r2SCAN meta-GGA run on baddeleyite-type HfO₂, Va_O-Va_Hf complex, lowest-energy configuration for each charge state (remark: not checked against measurements) finished: charge-state -3 relaxation volume, Fermi level pinned to the valence band edge = 8.4 Å³, charge-state -3 relaxation volume, Fermi level pinned to the conduction band edge = 5.7 Å³
transition-state theory on rev-vdW-DF2//r²SCAN+rVV10 run on a-Al₂O₃ with an OH site density of 7.2 sites/nm², reaction C2H5S* + H* → EtSH at a full inhibitor layer of ethanethiol (bound by EtSH + OH* → C2H5S* + H2O; 4.5 per nm²), 1.11 nm² periodic slab model (remark: r2SCAN+rVV10 missed its lab check on layers' densities and losses; one patch of a glass that a learned potential made; the slab has a lower form; with estimated vibrations) finished: Ea,des of the gaseous product at 250 °C (Arrhenius) = 0.96 eV, log10 k_des (k_des in s⁻¹) for the gaseous product at 250 °C = 8.0
ωB97M-V//PBE0-D3(BJ) run on gas-phase reaction Zn(OtBu)2 + NH3 → Zn(NH2)(OtBu) + tBuOH (remark: not checked against measurements; the saddle lies below the separated products; the reactants first form a complex; the barrier from the reactants' complex may be much higher) finished: ΔH^‡ at 298 K for one step, referenced to isolated reactants = -4.4 kJ mol⁻¹, ΔG^‡ at 298 K, 1 bar for one step, referenced to isolated reactants = 43 kJ mol⁻¹, ΔG^‡ at 500 K, 1 bar for one step, referenced to isolated reactants = 76 kJ mol⁻¹, ΔG^‡ at 700 K, 1 bar for one step, referenced to isolated reactants = 108 kJ mol⁻¹
transition-state theory on ωB97M-V//PBE0-D3(BJ) run on gas-phase reaction SbH2(NEtMe) → SbH3 + MeN=CHMe (remark: not checked against measurements) finished: log10 k_uni (s⁻¹) in the high-pressure limit at 200 °C = -15.8, log10 k_uni (s⁻¹) in the high-pressure limit at 300 °C = -10.6, log10 k_uni (s⁻¹) in the high-pressure limit at 400 °C = -7.0
harmonic transition-state theory on optB88-vdW//rev-vdW-DF2 run on the reaction dmap* → CH3N(CH3)CH2C(CH3)O* + H* on Ni/Si-terminated NiSi(010) (axes b < a < c), dmap: 1-dimethylamino-2-propoxide (remark: the same calculation in rev-vdW-DF2 missed its lab check on barriers; the barrier may be too low, as DFT didn't follow the whole path) finished: log10 of the rate constant of the forward reaction in s⁻¹ at 200 °C = 2.1, log10 of the rate constant of the forward reaction in s⁻¹ at 300 °C = 4.0, log10 of the rate constant of the forward reaction in s⁻¹ at 400 °C = 5.3, log10 of the reverse reaction rate per site in s⁻¹ at unit coverages and 300 °C = 1.1
r²SCAN+rVV10 run on interstitially incorporated H close to where an amorphous HfO₂ film meets a single layer of MoS₂, 4.3 Å from interface 1 in a-HfO₂, coordinated by 1 Hf and 1 O in the +1 charge state and by 2 Hf in the -1 charge state (remark: one site in one model; one charge is only metastable; the same calculation in HSE06 missed its lab check) finished: energy separation from the monolayer MoS₂ VBM up to the (+1/0) transition level = 4.16 eV
HSE06 hybrid DFT run on wurtzite ZnO [P6₃mc], point defect Bi_Zn, lowest-energy configuration for each charge state (remark: a charge isn't stable at this strain; not checked against measurements) finished: ΔE_form (-2% biaxial strain, (001) plane, q = +3, EF at VBM) = 605 meV
RPBE at r²SCAN's lattice run on wurtzite GaN [P63mc], Li on Ga's site, charge 0, Cs but nearly C3v symmetry, local vibrational mode: the 3rd highest of 5, mostly of atoms other than the defect's Li, in a phonon gap (remark: its lab check passed, but had no case like this) finished: harmonic frequency ω = 452 cm-1
r2SCAN meta-GGA run on hcp-Ru symmetric tilt GB, GB plane (10-19), tilt axis [1-210] finished: largest interstitial void radius, measured to the nearest nucleus = 2.09 Å
B3LYP-D4/C-PCM with 12 explicit outer waters run on [Cu(C₃H₄N₂)₂]+ in aqueous media, linear, singlet, ligand bound by 2 ring N, protonated at ring N ×2; ligand, in any protonation state: imidazole finished: average distance between Cu and the coordinating ring N of the ligand = 1.889 Å, number of H-bonds donated by the solute to the outer waters = 2, number of H-bonds accepted by the solute from the outer waters = 0.00
r²SCAN+rVV10 run on single K atom on S-deficient freestanding monolayer 1T-HfS₂, with a closest pair of S atoms removed from the top and bottom surfaces, at its adsorption site (remark: this method missed its lab check) finished: normal distance to the central plane of the 2D layer = 3.34 Å
harmonic transition-state theory on r²SCAN+rVV10//rev-vdW-DF2 run on Al–CH₃CH(CH₂)CH₃ bond scission in Al(CH₃CH(CH₂)CH₃)2Cl* yielding Al(CH₃CH(CH₂)CH₃)Cl* and CH₃CH(CH₂)CH₃* on the Al/Rh-terminated RhAl(110) slab (remark: the same calculation in rev-vdW-DF2 missed its lab check on barriers) finished: log10 of the reverse reaction rate per site in s⁻¹ at unit coverages and 300 °C = 7.9, log10 γ at 300 °C, γ = reaction probability per gas-surface collision = 0.0